Calculated properties

Task: estimate the PBEsol (partly with r2SCAN force constants) + T-matrix and Boltzmann transport result for Sc on C's site in 4H-SiC (P63mc) (4H polytype, hexagonal (h) C site, charge +3, 2 unpaired electrons, Sc relaxed off the site, like an interstitial beside a vacancy, no free-carrier scattering, 1e20 defects/cm³) (remark: the same calculation in r2SCAN missed its lab check on dopants that give free carriers; the defect's scattering is probably a little low; leaves out scattering by the defect's spin or reorientation; from a small supercell, whose images affect the defect strongly).
Answer: lattice thermal conductivity at 300 K (perpendicular to c) 134 W/(m K) and lattice thermal conductivity at 300 K (along c) 122 W/(m K)